formula & case & functional & remark & transition level above valence band of 4H-SiC (+3/+1) [eV] \\
\hline
C on Si's site with added H near the interface of SiO2 on the polar faces of 4H-SiC & 1.4 Å into the 4H-SiC from interface 2, the C face, (000-1), of 4H-SiC against SiO2 & HISS & one site in one model; includes a wider rearrangement of the stack; its depth differs with its charge; the same calculation in HSE06 missed its lab check & 0.57 \\